Task: estimate the DFT (r2SCAN) result for substitutional W on the Ru site at the Σ3 (112)[1-10] symmetric tilt grain boundary of CsCl-type RuAl (substituting on the most compressed Ru site, one solute atom per 0.87 nm²) (remark: not checked against measurements; the host has moments that may be an artifact).
Answer: energy of the segregated solute minus that of the solute on a substitutional site in bulk RuAl -0.05 eV